* Ag$_5$NI$_2$ (R$\bar{3}$m, no. 166): DFT-PBE (remark: doubtful: it includes the strain energy of another functional's geometry) E$_{form}$ 0.37 eV atom⁻¹
* RbLaCuO$_3$ (Imm2, no. 44): DFT-PBEsol E$_{form}$ -1.89 eV atom⁻¹
* FePt$_2$Ni (P4/mmm, no. 123): DFT-PBEsol E$_{form}$ -0.19 eV atom⁻¹
* HfTi$_2$VSi$_4$ (Pmm2, no. 25): DFT-PBEsol E$_{form}$ -0.51 eV atom⁻¹